Formula; System; Theory; Net spin on the atom (in its Voronoi cell) [electrons]
4H-silicon carbide; Fe_Si, 4H polytype, charge -1, spin 5/2, on the hexagonal site of Si, about C3v symmetry, nucleus: Fe with 4 C at 2.00 to 2.01 Å, part of the defect and with the most spin; DD-PBE0 on HSE06 geometries; 3.825